* Sr$_2$MnNi$_3$Ge$_4$ (P-4m2, no. 115): r²SCAN average QTAIM atomic volume of Sr 17.4 Å^3, average QTAIM atomic volume of Mn 14.2 Å^3, average QTAIM atomic volume of Ni 15.9 Å^3, average QTAIM atomic volume of Ge 20.6 Å^3
* Li3Nd2SmTe6 (C2/m): r2SCAN+rVV10 average QTAIM atomic volume of Li 4.3 Å^3, average QTAIM atomic volume of Nd 21.1 Å^3, average QTAIM atomic volume of Sm 19.8 Å^3, average QTAIM atomic volume of Te 47.3 Å^3
* Pr2CoPtO6 (P21/c): r2SCAN+U average QTAIM atomic volume of Pr 16.4 Å^3, average QTAIM atomic volume of Co 8.7 Å^3, average QTAIM atomic volume of Pt 12.2 Å^3, average QTAIM atomic volume of O 11.9 Å^3
* VFe$_2$Ni (P4/mmm, no. 123): r²SCAN average QTAIM atomic volume of V 9.8 Å^3, average QTAIM atomic volume of Fe 12.0 Å^3, average QTAIM atomic volume of Ni 12.8 Å^3
* VCoPt (Cmcm, no. 63): r²SCAN average QTAIM atomic volume of V 9.5 Å^3, average QTAIM atomic volume of Co 11.4 Å^3, average QTAIM atomic volume of Pt 18.6 Å^3
* TlAgSn2Cl6 (P1): r2SCAN+rVV10 average QTAIM atomic volume of Tl 31.1 Å^3, average QTAIM atomic volume of Ag 20.7 Å^3, average QTAIM atomic volume of Sn 25.6 Å^3, average QTAIM atomic volume of Cl 29.3 Å^3
* Rh$_2$SnP (Pmmn, no. 59): r²SCAN average QTAIM atomic volume of Rh 16.4 Å^3, average QTAIM atomic volume of Sn 19.4 Å^3, average QTAIM atomic volume of P 13.4 Å^3
* CoRu$_2$Ir$_3$ (P2$_1$/m, no. 11): r²SCAN average QTAIM atomic volume of Co 9.8 Å^3, average QTAIM atomic volume of Ru 12.9 Å^3, average QTAIM atomic volume of Ir 15.1 Å^3
* Tl$_3$CrSe$_3$ (P2$_1$/m, no. 11): r2SCAN+rVV10 average QTAIM atomic volume of Tl 30.7 Å^3, average QTAIM atomic volume of Cr 11.2 Å^3, average QTAIM atomic volume of Se 27.5 Å^3
* CsRbGeO$_2$S (C2/m, no. 12): r²SCAN average QTAIM atomic volume of Cs 36.9 Å^3, average QTAIM atomic volume of Rb 27.6 Å^3, average QTAIM atomic volume of Ge 10.2 Å^3, average QTAIM atomic volume of O 19.1 Å^3, average QTAIM atomic volume of S 35.9 Å^3
* BaPt$_2$Cu (R-3m, no. 166): r²SCAN average QTAIM atomic volume of Ba 28.4 Å^3, average QTAIM atomic volume of Pt 24.7 Å^3, average QTAIM atomic volume of Cu 16.6 Å^3
* Y3HfRu4 (R-3m): r²SCAN average QTAIM atomic volume of Y 13.9 Å^3, average QTAIM atomic volume of Hf 14.1 Å^3, average QTAIM atomic volume of Ru 23.5 Å^3
* 2-MnP$_4$: r²SCAN average QTAIM atomic volume of Mn 9.9 Å^3, average QTAIM atomic volume of P 15.7 Å^3
* Rb$_2$Ag$_2$SiS$_4$ (C2/c, no. 15): r2SCAN+rVV10 average QTAIM atomic volume of Rb 27.3 Å^3, average QTAIM atomic volume of Ag 22.9 Å^3, average QTAIM atomic volume of Si 5.8 Å^3, average QTAIM atomic volume of S 30.4 Å^3
* Ba$_3$Cu$_2$ (P-3m1, no. 164): r²SCAN average QTAIM atomic volume of Ba 34.7 Å^3, average QTAIM atomic volume of Cu 38.7 Å^3
* La$_4$Zr$_3$O$_{12}$ (P1, no. 1): r²SCAN average QTAIM atomic volume of La 18.5 Å^3, average QTAIM atomic volume of Zr 10.6 Å^3, average QTAIM atomic volume of O 14.5 Å^3
* BaPdZnSn2 (P4/nmm): r²SCAN average QTAIM atomic volume of Ba 26.8 Å^3, average QTAIM atomic volume of Pd 24.3 Å^3, average QTAIM atomic volume of Zn 19.9 Å^3, average QTAIM atomic volume of Sn 27.0 Å^3
* LaPtGa$_2$Al$_4$ (P4/mmm, no. 123): r²SCAN average QTAIM atomic volume of La 22.8 Å^3, average QTAIM atomic volume of Pt 39.4 Å^3, average QTAIM atomic volume of Ga 26.7 Å^3, average QTAIM atomic volume of Al 8.9 Å^3
* CuN$_4$O$_{10}$ (P2$_1$/m, no. 11): r2SCAN+U+rVV10 average QTAIM atomic volume of Cu 9.6 Å^3, average QTAIM atomic volume of N 6.7 Å^3, average QTAIM atomic volume of O 13.5 Å^3
* VMoB4 (Immm): r²SCAN average QTAIM atomic volume of V 8.2 Å^3, average QTAIM atomic volume of Mo 11.4 Å^3, average QTAIM atomic volume of B 7.5 Å^3
* Hf4AlC2N (P63/mmc): r²SCAN average QTAIM atomic volume of Hf 12.6 Å^3, average QTAIM atomic volume of Al 23.6 Å^3, average QTAIM atomic volume of C 13.6 Å^3, average QTAIM atomic volume of N 12.7 Å^3
* Ce$_6$SbS$_{12}$ (R-3, no. 148): r2SCAN+rVV10 average QTAIM atomic volume of Ce 19.7 Å^3, average QTAIM atomic volume of Sb 17.1 Å^3, average QTAIM atomic volume of S 29.2 Å^3
* Sc$_4$Ru$_2$RhIn (R-3m, no. 166): r²SCAN average QTAIM atomic volume of Sc 10.6 Å^3, average QTAIM atomic volume of Ru 25.6 Å^3, average QTAIM atomic volume of Rh 23.7 Å^3, average QTAIM atomic volume of In 24.1 Å^3
* Fe$_2$RhI$_8$ (Cm, no. 8): r2SCAN+U+rVV10 average QTAIM atomic volume of Fe 14.8 Å^3, average QTAIM atomic volume of Rh 16.6 Å^3, average QTAIM atomic volume of I 44.1 Å^3
* ZrCo$_6$Al$_5$ (Cmmm, no. 65): r²SCAN average QTAIM atomic volume of Zr 12.0 Å^3, average QTAIM atomic volume of Co 17.5 Å^3, average QTAIM atomic volume of Al 6.1 Å^3
* LaFeAs2 (Pmma): r²SCAN average QTAIM atomic volume of La 21.7 Å^3, average QTAIM atomic volume of Fe 13.3 Å^3, average QTAIM atomic volume of As 24.8 Å^3
* Zr$_4$CoRu$_3$ (P4/mmm, no. 123): r²SCAN average QTAIM atomic volume of Zr 13.4 Å^3, average QTAIM atomic volume of Co 18.4 Å^3, average QTAIM atomic volume of Ru 21.7 Å^3
* SrZn$_2$Sb$_2$ (Pnma, no. 62): r2SCAN+rVV10 average QTAIM atomic volume of Sr 21.0 Å^3, average QTAIM atomic volume of Zn 17.6 Å^3, average QTAIM atomic volume of Sb 36.9 Å^3
* PdTe$_2$Se$_4$I$_2$ (P-1, no. 2): r2SCAN+rVV10 average QTAIM atomic volume of Pd 20.7 Å^3, average QTAIM atomic volume of Te 29.1 Å^3, average QTAIM atomic volume of Se 29.9 Å^3, average QTAIM atomic volume of I 40.7 Å^3
* Ti$_4$CoNi (P4/mmm, no. 123): r²SCAN average QTAIM atomic volume of Ti 12.4 Å^3, average QTAIM atomic volume of Co 17.8 Å^3, average QTAIM atomic volume of Ni 17.8 Å^3
* CaAgSb (Pnma, no. 62): r²SCAN average QTAIM atomic volume of Ca 14.8 Å^3, average QTAIM atomic volume of Ag 23.3 Å^3, average QTAIM atomic volume of Sb 36.8 Å^3
* C$_{14}$H$_{15}$ClHg$_2$I$_2$N$_2$OS (P-1, no. 2): r2SCAN+rVV10 average QTAIM atomic volume of N 13.7 Å^3, average QTAIM atomic volume of H 6.3 Å^3, average QTAIM atomic volume of Hg 25.6 Å^3, average QTAIM atomic volume of C 10.4 Å^3, average QTAIM atomic volume of O 17.5 Å^3, average QTAIM atomic volume of S 17.1 Å^3